LAK with a full core hole on r2SCAN geometries run on amorphous indium-zinc oxide (1:5 In:Zn), O atom (neighbours Zn at 1.97 Å (which has 4 O), Zn at 1.99 Å (4 O), Zn at 2.01 Å (4 O), Zn at 2.03 Å (4 O)), no defects, quench #3, broadening = 1 eV, energy calibrated to expt. ZnO peak (remark: not checked against measurements; a learned potential made the glass) finished: peak cross-section of the O K-edge absorption (1st of 2 peaks) = 0.88 Mb, peak cross-section of the O K-edge absorption (2nd of 2 peaks) = 1.45 Mb
ωB97M(2) with measured sublimation enthalpies and rev-vdW-DF2's formation energy of the solid run on reaction Ti(CH3)2Cp2(g) + 12 H2(g) + 2 SiH4(g) → TiSi2(s) + 12 CH4(g) (remark: the same calculation in ωB97M-V missed its lab check) finished: reaction enthalpy at 298 K = -12.47 eV
ωB97M-V/SMD//B3LYP-D4 run on Si(SiH3)(OH)2-H + H2SO5 reaction (aqueous Si-H oxidation, cluster model of Si), 3 additional explicit water molecules, 1 M preassociated etchant, stepwise oxidation (remark: this method missed its lab check) finished: Gibbs energy barrier at 25 °C (largest rise from the reactants or any minimum reached first) = 96.8 kJ/mol, log10 of the Eyring rate per bond in s⁻¹ (25 °C, 1 mol/L of preassociated etchant) = -4.2
PBEsol ΔSCF on r2SCAN+rVV10 geometries run on am-SiO2 with a surface OH concentration of 4.1 per nm², surface O atom (bonded to Si, and to Mo of the adsorbate; 0.4 Å below the adsorbate-free surface's top heavy atom) beside the adsorbed product of the step O-H* + O-MoCl4* → (O)2MoCl3* + HCl (earlier: MoCl5 binds at O-H and loses Cl as HCl), areal coverage of 0.69 per square nanometer (remark: its lab check passed, but had no case like this; one small patch, and a learned potential made the glass; the surface is metastable, as it has a lower form; the product may have lower forms) finished: core-level O 1s binding energy (from the vacuum level of the adsorbate-free surface, calibrated to one measured line) = 538.00 eV, core-level O 1s binding-energy shift (relative to the substrate's own line) = -0.16 eV
HSE06 on r2SCAN geometries run on amorphous Ga-Zn oxide (Ga:Zn = 5:1), Ga atom (bonded to 4 O at 1.79 to 1.88 Å), defect-free, quenched sample 3 (remark: such values missed their lab check; a learned potential made the glass) finished: quadrupole coupling C_Q of ⁷¹Ga = 15.2 MHz
PBEsol (partly with r2SCAN force constants) + T-matrix and Boltzmann transport run on corundum-type gallium oxide, P on the O site, 1×10²⁰ cm⁻³ defects in the +5 charge state, P displaced on relaxation into an interstitial–vacancy-like pair, without phonon–carrier scattering (remark: the same calculation in r2SCAN missed its lab check on dopants that give free carriers) finished: mean phonon-defect scattering rate from the mass change alone (1.5 THz) = 0.012 ns⁻¹, mean phonon-defect scattering rate from the mass change alone (2 THz) = 0.036 ns⁻¹, mean phonon-defect scattering rate from the mass change alone (3 THz) = 0.18 ns⁻¹, mean phonon-defect scattering rate from the mass change alone (4 THz) = 0.37 ns⁻¹, mean phonon-defect scattering rate from the mass change alone (6 THz) = 0.46 ns⁻¹, mean phonon-defect scattering rate from the mass change alone (8 THz) = 12 ns⁻¹
r²SCAN run on amorphous indium-gallium oxide (2:1 In:Ga), Ga atom (bonded to 5 O; to 4 O without the defect; 3.77 Å from the defect) at interstitial H (charge -1; as H on metal; nearest metals Ga at 1.5 Å, In at 2.5 Å, Ga at 2.6 Å, Ga at 3.1 Å and In at 3.4 Å) (remark: not checked against measurements; a learned potential made the glass; usually not the lowest form at this charge; includes a lasting rearrangement of the glass; without the cell's charged background, about 0.2 eV higher per unit of positive charge; with the core hole its sign may differ) finished: initial-state Ga 1s binding-energy shift (relative to its element's mean in the defect-free film) = 0.23 eV, initial-state Ga 1s binding-energy shift (relative to the same atom without the defect) = 0.01 eV
B3LYP-D4/C-PCM run on GeH2(SiH3)-SiH3 + H2O2 intermediate of aqueous Ge-Si bond oxidation (cluster model of SiGe), 1 further explicit water, etchant at 1 mol/L, multistep oxidation; at this point: with the bond whole finished: Ge-Si distance (bond to the leaving group) = 2.405 Å
r²SCAN run on Cu at the coincidence-site interface joining Ir(111) to TiN(001), substituting for Ir 1.0 Å from the interface plane, one solute atom per 1.02 nm², matched at 16:11 surface cells, rotated by 4.3°, TiN strained by 3.6% and 0.3% (remark: not checked against measurements; an idealized interface, with no sites tried inside the TiN) finished: segregation energy from a substitutional site in bulk Ir (negative if bound) = -0.29 eV
ωB97M-V/SMD//B3LYP-D4 run on third intermediate in the aqueous cleavage of the Si-O bond of Si(OSiH3)2F-OSiH3 (a cluster model of SiO2) by HF with H3O⁺, 3 further explicit waters, etchant at 1 mol/L, its parts already together, associative path; at this point: adduct finished: Si-O Wiberg bond order (bond to the leaving group) = 0.37, intrinsic atomic orbital charge on the central Si = 1.97 e, intrinsic atomic orbital charge on the leaving O = -0.83 e
HSE06-D3//r2SCAN+rVV10 run on EtSH adsorbed on fluorinated MgO(111), with 13.1 bridging F per nm², intact molecule, surface coverage 1.09 nm^-2 (remark: not checked against measurements) finished: adsorption energy (negative if bound) = -0.38 eV
RPBE//PBE0-D3(BJ) run on the gas-phase reaction CH2CCHNH2 → CH2CCH + NH2 (remark: not checked against measurements) finished: reaction enthalpy at 298 K = 300.7 kJ/mol
r2SCAN+rVV10//rev-vdW-DF2 run on NiCl2* → NiCl* + Cl* on δ-Ni2Si(100) (b < a < c), Ni-terminated, 13.4 Si nm⁻² precoverage, surface cell area 1.05 nm² (remark: the same calculation in rev-vdW-DF2 missed its lab check on clean surfaces' barriers; the surface itself rearranges; the saddle is mainly another motion than the bond's breaking) finished: reverse activation barrier from the separately adsorbed products = 0.94 eV
DD-PBE0 on HSE06 geometries run on baddeleyite (zirconia), vacancy–Mg defect pair (V(O)–Mg(Zr)), charge -1, spin 1/2, on the O site with 3 Zr at a mean 2.09 Å, about C1 symmetry, nucleus: O with 4 Zr at 2.12 to 2.27 Å, 4.95 Å from the atom with the most spin finished: isotropic ¹⁷O hyperfine coupling a = -6.48 MHz, axial ¹⁷O hyperfine coupling b (A∥ = a + 2b) = -1.14 MHz, net spin on the atom (in its Voronoi cell) = 0.009 electrons
r²SCAN run on GaAlAs2 (P-4m2) doped with beryllium to 3.4×10²⁰ cm⁻³ (3.12% of the gallium sites), periodically doped ordered alloy, neutral impurities, r2SCAN cell parameters from before doping (remark: not checked against measurements) finished: change from spin-orbit coupling in the Fermi level's depth in the band (undoped host with as many holes in rigid bands) = 0.074 eV
r2SCAN+rVV10 run on bare W(110), surface W atom (bonded to 10 W, and to 2 C and Pt of the adsorbate; 0.1 Å above the adsorbate-free surface's top heavy atom) beside intact adsorbed Pt(MeCp)Me3, coverage 0.88 per nm² (remark: partly dissociated, with a bond stretched by over 18%; at best metastable, as a reacted form is lower) finished: shortest bond length W-W = 2.75 Å, longest bond length W-W = 3.28 Å, shortest bond length W-C (to the adsorbate) = 2.34 Å, longest bond length W-C (to the adsorbate) = 2.53 Å, bond length W-Pt (to the adsorbate) = 2.60 Å